First-principles data

Task: estimate the ωB97M-V/SMD//B3LYP-D4 with 12 explicit outer waters result for the aqueous [Zn(C₂H₃N₃)(H₂O)₅]²⁺ ion (octahedral, singlet, ligand bound by 1 ring N, protonated at ring N; ligand, in any protonation state: 1,2,3-triazole).
Answer: intrinsic atomic orbital charge summed over the explicit outer waters 0.51 e

Q: What does binary-encounter-Bethe (BEB) theory on Hartree-Fock orbitals with an ωB97M-V threshold give for gaseous TaO(OH)2 (name: dihydroxooxotantalum) (remark: not checked against measurements; Hartree-Fock's electronic state may differ from DFT's)?
A: The total ionisation cross section σ_ion for 70 eV electrons is 8.73 Å², the total ionisation cross section σ_ion for 100 eV electrons is 8.88 Å², the total ionisation cross section σ_ion for 200 eV electrons is 7.57 Å², the total ionisation cross section σ_ion for 500 eV electrons is 4.72 Å² and the total ionisation cross section σ_ion for 1000 eV electrons is 2.93 Å².

Task: estimate the rev-vdW-DF2 result for MoCpN adsorbed on Mo(111) (remark: this method missed its lab check).
Answer: E_form using solid Mo and CH₄, NH₃ and H₂ gases as references 2.97 eV

Task: estimate the r2SCAN + a Boltzmann size-effect model result for MoPt [Pmma] ((101) top surface, current in that plane and perpendicular to [010], single crystal with fully diffuse surfaces) (remark: not checked against measurements; its bulk resistivity comes from a calculation that missed its lab check).
Answer: line resistivity at 295 K (5 nm CD, aspect ratio 1) 56.5 micro-ohm cm, line resistivity at 295 K (10 nm CD, aspect ratio 1) 40.8 micro-ohm cm and line resistivity at 295 K (20 nm CD, aspect ratio 1) 32.7 micro-ohm cm

Task: estimate the hybrid DFT (HSE06) result for an Al interstitial in cubic Dy₂O₃ (remark: a lower state may be missing; this method missed its lab check on levels).
Answer: ZPL (h⁺ capture at q = +2) 4.18 eV, lattice relaxation energy for hole capture by the +2 charge state 1.05 eV, avg. phonon energy (h⁺ capture at q = +2) 48 meV, Huang–Rhys factor (lower bound) for hole capture in the +2 charge state 21.8, classical barrier for nonradiative hole capture in charge state +2 2.34 eV and emission peak energy for radiative hole capture in charge state +2 3.13 eV

Q: What does r2SCAN + Landauer transport give for (101)-twinned MnP-type NiSi with Si replaced by Cl at the twin boundary (1.98 at/nm² of solute) (remark: this method missed its lab check on pure metals' clean boundaries; a lower structure may exist; the solute changed the boundary's structure; may not be converged)?
A: The excess specific resistance relative to the clean boundary is 0.76 fΩ m², the areal resistance is 2.43 fΩ m², the mean electron reflection probability is 60.3 % and the Landauer conductance per unit area is 0.2480 ×10¹⁵ S/m².

Task: estimate the DFT (r2SCAN) result for an O atom (bonded to 4 In; 3.71 Å from the defect) at an O vacancy (charge +2; the missing O was bonded to 2 In and 1 Zn; nearest metals In at 2.2 Å, In at 2.4 Å, Zn at 2.6 Å, Zn at 3.7 Å and Zn at 3.7 Å) in low-density a-InGaZnO₄ (ρ = 5.53 g/cm³) (remark: not checked against measurements; a learned potential made the glass; without the cell's charged background, about 0.2 eV higher per unit of positive charge; with the core hole its sign may differ).
Answer: O 1s binding energy shift in the initial-state approximation, relative to the O mean in the pristine film 0.15 eV and initial-state oxygen 1s core-electron binding energy minus that of the same atom without the defect 0.24 eV

Task: estimate the ωB97M-V//ωB97X-D3(BJ) result for gaseous AlMe(vinyl) (name: methyl(vinyl)aluminium).
Answer: rms radius of the added electron's orbital at the anion equilibrium geometry 2.2 Å

Task: estimate the PBEsol (partly with r2SCAN force constants) + T-matrix and Boltzmann transport result for a Fe-on-In substitution in InAs (charge-neutral, N↑ − N↓ = 5) (remark: the same calculation in r2SCAN missed its lab check; leaves out scattering by the defect's spin or reorientation; the host's gap nearly or wholly closes in this functional).
Answer: lattice thermal conductivity κ_L (300 K, 1e17 defects/cm³) 20.8 W m-1 K-1, lattice thermal conductivity (LTC) with 1 × 10^18 defects/cm^3 at T = 300 K 20.7 W m-1 K-1, phonon thermal conductivity at 300 K and a defect density of 1 × 10¹⁹ cm⁻³ 19.9 W m-1 K-1, lattice thermal conductivity at 300 K for a defect concentration of 1 × 10²⁰ cm⁻³ 15.4 W m-1 K-1 and lattice thermal conductivity (LTC) with 1 × 10^21 defects/cm^3 at T = 300 K 7.76 W m-1 K-1

Q: What does HSE06 on r2SCAN geometries give for a Zn atom (bonded to 4 O at 1.89 to 1.97 Å) in amorphous InGaZnO_x (In/Ga/Zn molar ratio 1/3/6) (undefected host, quenched structure no. 2) (remark: such values missed their lab check; a learned potential made the glass)?
A: The ⁶⁷Zn C_Q is 8.0 MHz.

Task: estimate the LAK result for LiGe [I4₁/a, tetragonal] (crystal structure from r2SCAN) (remark: its Fermi surface is small, so slight doping could change this greatly).
Answer: areal ballistic conductance for transport normal to the (001) plane 0.0193 ×10¹⁵ S/m², areal ballistic conductance for transport normal to the (100) plane 0.0232 ×10¹⁵ S/m², areal ballistic conductance for transport normal to the (110) plane 0.0232 ×10¹⁵ S/m², areal ballistic conductance for transport normal to the (101) plane 0.0217 ×10¹⁵ S/m² and areal ballistic conductance for transport normal to the (111) plane 0.0223 ×10¹⁵ S/m²

Task: estimate the RPBE result for Bi at the Σ17(410)[001] STGB in fcc Cu (one impurity atom per 0.79 nm²) (remark: the same calculation in r2SCAN missed its lab check).
Answer: energy change on moving the solute from a substitutional site in bulk Cu to the most stable segregation site -1.52 eV

Q: What does r2SCAN + T-matrix and Boltzmann transport give for interstitial Ta in 3C-SiC [F-43m] (charge +3, no free-carrier scattering) (remark: this method missed its lab check on dopants that give free carriers; the defect's scattering is probably a little low; may not be converged in the phonon mesh)?
A: The defect concentration at which κ_latt(300 K) is 10% below its defect-free value is 1.1e+18 cm^-3 and the defect concentration at which κ_latt(300 K) is 50% below its defect-free value is 1.8e+19 cm^-3.

Task: estimate the DFT (r2SCAN) result for SnRhLu [P-62m, hexagonal] (crystal structure from r2SCAN).
Answer: ⟨v_F⟩ 4.86 ×10⁵ m/s

Q: What does hybrid DFT (HSE06) give for a Si interstitial in AlN (remark: a lower state may be missing; the guest may have taken a host atom's site; the host's gap may be too narrow; this method missed its lab check)?
A: The transition level ε(4+/2+) measured from the VBM is 2.25 eV and the transition level ε(4+/2+) measured down from the CBM is 3.34 eV.

Q: What does DFT (r2SCAN) give for vanadium (V, which isn't a vacancy) on Ga's site in wurtzite GaN [P63mc]?
A: The d_NN(V–N) at q = +2 is 1.83 Å, the off-centre displacement of the V atom at charge +2 is 0.02 Å, the d_NN(V–N) at q = +1 is 1.90 Å, the off-centre displacement of the V atom at charge +1 is 0.04 Å, the d_NN(V–N) at q = 0 is 1.97 Å and the off-centre displacement of the V atom at charge 0 is 0.05 Å.

Q: What does PBE0-D3(BJ)//ωB97X-D3(BJ) give for the gas-phase dissociative electron attachment e⁻ + GaMe2(CH2SiMe3) → GaMe2 + CH2SiMe3⁻ (remark: not checked against measurements)?
A: The thermochemical reaction threshold ΔE(0 K) is 2.48 eV.

Task: estimate the DFT (r2SCAN) result for the O vacancy in A-type La₂O₃ (6-fold La-coordinated O site, mean distance 2.73 Å, total magnetic moment 1 μB for q = +1 and 0 μB for q = 0) (remark: the host also self-traps holes; such values missed their lab check).
Answer: FWHM at 0 K of the luminescence from hole capture by a centre of charge 0 0.39 eV

Task: estimate the DFT (r2SCAN) result for an In atom (neighbours O at 2.06, 2.09, 2.09, 2.11 and 2.17 Å; nearest metal Ga at 2.99 Å; 3.77 Å from the defect) at interstitial H (charge 0; as H on metal; nearest metals Zn at 1.7 Å, Zn at 1.8 Å, In at 2.9 Å, In at 3.3 Å and In at 3.5 Å) in amorphous In-Ga-Zn oxide (In:Ga:Zn = 2:1:2) (remark: a learned potential made the glass; the structure isn't a minimum in HSE06; this form is never the stable one in HSE06).
Answer: integrated s spin density within the atom's PAW sphere -0.003 electrons, p contribution to the atom's net spin in its projector augmented-wave (PAW) sphere 0.000 electrons and d-orbital spin population in the atom's PAW sphere 0.003 electrons

Task: estimate the RPBE on rescaled r2SCAN geometries result for a freestanding 0.74-nm-thick (111)-oriented thin film of AlNi [Pm-3m, cubic] (9 atomic layers thick, Al-terminated top and bottom, top side covered with 7.1 ordered Cl adatoms per nm²) (remark: not checked against measurements).
Answer: energy of adsorption per chlorine atom from 1/2 Cl₂, negative when bound, neglecting zero-point vibrations -2.23 eV

Q: What does r2SCAN-D4//ωB97X-D3(BJ) give for the gas-phase dissociative ionization e⁻ + Ru(acac)2(CO) → Ru(acac)(CO)⁺ + acac + 2 e⁻ (acac: acetylacetonato) (remark: not checked against measurements)?
A: The thermochemical reaction threshold ΔE(0 K) is 10.96 eV.

Task: estimate the transition-state theory on optB88-vdW//r2SCAN+rVV10 result for the reaction Mo(MeCp)(CO)2(NO) → O* + C8H7MoNO2* (Mo(MeCp)(CO)2(NO) = dicarbonyl(methylcyclopentadienyl)(nitrosyl)molybdenum) at a full inhibitor layer of butanethiol (bound by BuSH → C4H9* + S* + ½ H2; 2.7 per nm²), less one molecule per cell, on bare W(110) (1.48 nm² cell, gas at 10 Pa) (remark: not checked against measurements; an upper limit; other bonds change too; with estimated vibrations).
Answer: log10 of the net rate per site in s⁻¹ at 150 °C, ignoring competing reactions 4.2, log10 of the net rate per site in s⁻¹ at 250 °C, ignoring competing reactions 4.2 and log10 of the net rate per site in s⁻¹ at 350 °C, ignoring competing reactions 4.1

Q: What does optB88-vdW//rev-vdW-DF2 give for W(CH3C(CH2)(CH3)N) adsorbed on Si-terminated tetragonal WSi2(112) (remark: the same calculation in rev-vdW-DF2 missed its lab check)?
A: The E_form using solid W and CH₄, NH₃ and H₂ gases as references is 2.63 eV.

Task: estimate the BEEF-vdW on rescaled rev-vdW-DF2 geometries result for Hf substituting for one Al atom at a depth of 4.1 Å in Al/Co-terminated CoAl(110) (remark: the same calculation in rev-vdW-DF2 missed its lab check on pure metals).
Answer: substitution energy of Hf for Al relative to bulk Hf and bulk Al 0.62 eV

Q: What does ωB97X-D3(BJ) give for the homogeneous gas reaction in which Ta(CH₃)₃Cl₂ and AlH₃ swap ligands to yield TaH(CH₃)₃Cl and AlH₂Cl?
A: The reaction entropy ΔS_r (298 K, 1 bar) is 20.8 J/(mol K) and the zero-point vibrational energy contribution to the heat of reaction is 5.2 kJ mol⁻¹.

Task: estimate the r2SCAN on r2SCAN+rVV10 geometries result for a C atom (bonded to H and 2 C) of intact adsorbed acetylacetone (enol) on Ru(0001)-(2×2) with 0.25 ML of O in hcp sites (areal coverage of 0.99 per square nanometer).
Answer: atoms-in-molecules (AIM) charge on C in the ground state 0.14 e, net Bader charge of the core-ionized carbon atom, core-hole charge included -1.29 e and change in adsorbate Bader electron population from the ground state to the core-hole state (overestimates electron transfer) 0.75

Task: estimate the HSE06 on r2SCAN geometries result for In₂O₃ (Ia-3) doped with tin to 9.5×10²⁰ cm⁻³ (3.12% of the indium sites) (periodic supercell, dopant charge state q = 0, site next to 6 O, undoped r2SCAN cell parameters, site point group -3, SOC not included) (remark: not checked against measurements; another form is close in energy, and other methods may prefer it).
Answer: height of the Fermi level above the conduction band bottom 1.218 eV

Task: estimate the r2SCAN+rVV10 result for a shorted capacitor of wurtzite Al0.67Sc0.33N (0001) between Si-ended CoSi2(111) electrodes (8 cation planes thick, ordered alloy with zigzag chains of the rarer cation, fluorite-type CoSi2 strained to fit the film, abrupt single-domain model, polarized from bottom to top, with one N moved from the film's outermost layer into the electrode at the bottom interface, one per 83 Å², neutral cell, planes counted from the interface that the polarization points away from) (remark: not checked against measurements; an electrode reconstructed).
Answer: Fermi-level-referenced band shift from the defect at cation plane 7 -0.02 eV and Fermi-level-referenced band shift from the defect at cation plane 8 0.00 eV

Task: estimate the DFT (r2SCAN) result for a vacancy of Ga next to interstitial H in beta-Ga2O3 [C2/m] (charge -1, at a 4-fold site of Ga, Cs symmetry, local vibrational mode: the 2nd highest of 2, a bend or wag of H across its bond to O).
Answer: kinetic energy distribution (KED) fraction for the H atom in the defect 0.84 and mode kinetic energy fraction on O at 0.97 Å from the defect's H 0.12

Task: estimate the rev-vdW-DF2 result for VO₃ [C2/m, monoclinic] (remark: has imaginary modes; open d shells are described poorly without a U).
Answer: shortest O-O interatomic distance 1.214 Å, nearest O–V separation 1.571 Å and shortest V-V interatomic distance 3.034 Å

Q: What does RPBE give for TaN [P-6m2, hexagonal] (WC structure, sheared on (0001) along [1-100] with a constant superimposed hydrostatic tensile stress of 2 GPa, otherwise relaxed, stress and strain measured from the prestressed state)?
A: The shear stress based on instantaneous area at a shear strain γ of 15.1% is 24.1 GPa, the shear stress based on instantaneous area at a shear strain γ of 16.3% is 23.7 GPa and the shear stress based on instantaneous area at a shear strain γ of 17.5% is 23.2 GPa.

Task: estimate the LC-ωPBE-D3(BJ)/SMD//B3LYP-D4 result for the oxidative attack of HO₂⁻ on the Si–Si bond of the Si(SiH₃)₂(OH)–SiH₃ cluster model of Si in water (extra explicit H2O: 3, etchant: 1 mol/L, reaction type: multistep oxidation) (remark: this method missed its lab check; the change with temperature is unreliable).
Answer: log₁₀(k_TST/s⁻¹) per bond (80 °C, [etchant] = 1 M) 4.8